Li2In4GaAlSb4Te4 in P-42m, neutral In vacancy, In-rich chemical potentials / r²SCAN+rVV10 / formation energy 3.02 eV
GaAl(BO3)2 in Cc, neutral O vacancy, O-rich chemical potentials / r2SCAN meta-GGA / formation energy 4.91 eV
CeSc2In9(BO3)12 in P312, neutral O vacancy, O-rich / r2SCAN meta-GGA / formation energy 5.86 eV
FeGa(AsO4)2 in C2/m, neutral O vacancy, O-rich chemical potentials / r²SCAN+U / formation energy 2.29 eV
Cu2Ni2VW3O16 in P2, neutral O vacancy, O-rich chemical potentials / r2SCAN meta-GGA / formation energy 0.63 eV
Zn2SiO4 in R-3, neutral O vacancy, O-rich chemical potentials / HSE06 hybrid DFT / formation energy 5.09 eV
tetragonal LaVO4 in I41/amd, neutral O vacancy, O-rich / r²SCAN+U / formation energy 5.60 eV
K12Cd5BeTe11 in P1, neutral Cd vacancy, Cd-rich chemical potentials / r²SCAN+rVV10 / formation energy -0.19 eV
CaAg2Te2 in P-3m1, neutral Ca vacancy, Ca-rich / r²SCAN+rVV10 / formation energy 4.39 eV
Ce3Si6N11 in P4bm, neutral N vacancy, N-rich chemical potentials / r2SCAN meta-GGA / formation energy 4.50 eV
SrLaO2(O2) in Cm, neutral Sr vacancy, Sr-rich chemical potentials / r2SCAN meta-GGA / formation energy 9.09 eV
Li3Mg2NbO6 in C2/m, neutral O vacancy, O-rich chemical potentials / HSE06 hybrid DFT / formation energy 6.68 eV